compound & space group & case & theory & result \\
\hline
RhAsO4 & Cmmm & same cell size and shape as RhSbO4 & r2SCAN & density of states within about 0.2 eV of the Fermi level 0.221 states/eV per atom; Drude plasma energy (mean over directions) 1.506 eV; resistivity times mean free path, ρλ (mean over directions) 54.78 10⁻¹⁶ Ω m² \\
AgNi2Cu3 & P6/mmm & - & WC & density of states within about 0.2 eV of the Fermi level 0.685 states/eV per atom \\
CoCuAl2 & P4/mmm & on the lattice of TiCuAl2 & SCAN & density of states within about 0.2 eV of the Fermi level 0.326 states/eV per atom; mean Fermi velocity 6.616 10⁵ m/s; spin polarisation near the Fermi level -29.48 %; largest spin moment on one atom 1.365 μB \\
HfMoGe4 & C2/m & same cell size and shape as NbMoGe4 & HSE06 & density of states within about 0.2 eV of the Fermi level 0.250 states/eV per atom \\